Calculated properties

formula; theory; remark; Mo–B bond length to the nearest neighbor (q = -1) [Å]; Bader charge of the Mo atom in charge state -1 [e]
Mo on N's site in free-standing monolayer h-BN; hybrid DFT (HSE06); such sites, shapes and spins missed their lab check; 2.09; 0.04